Task: estimate the r2SCAN+U, scaled to measurement result for SnCaTeO6 (P-31c).
Answer: Mn²⁺ luminescence energy from r2SCAN+U 2.43 eV

Q: What does r²SCAN give for AlBaSi (P-6m2)?
A: The calculated bandgap energy is 0.00 eV.

Task: estimate the r2SCAN+rVV10 result for a (010)-oriented surface of ordered Ga0.25Al0.75N (Pmn21).
Answer: E_vac − E_VBM 5.93 eV

Q: What does r2SCAN+rVV10 give for Al5Mg2LiTe10 (I-4)?
A: The bulk modulus K is 31 GPa.

Q: What does r²SCAN give for Lu7TlGe4O20 (P-1)?
A: The D_calc is 7.68 g/cc, the signed distance to the hull of all other phases (positive above) is 29 meV atom⁻¹ and the atomisation energy per atom is 6.16 eV per atom.

Q: What does r²SCAN give for CoLaC2 (Amm2)?
A: The net magnetization is 0.00 Bohr magnetons per atom.

Task: estimate the r²SCAN result for a (110)-oriented surface of Al4Cu3BiO12 (Im-3).
Answer: surface energy γ 1.43 J/m^2

Task: estimate the the study of doping limits (r2SCAN+rVV10, against HSE06's band edges) result for ordered Mg0.5Cd0.5Te (I-42d).
Answer: lowest Fermi level attainable by p-type doping, referenced to the VBM 0.13 eV, depth of the n-type pinning level below the bottom of the conduction band 0.12 eV and larger of the n-type and p-type doping limits 0.13 eV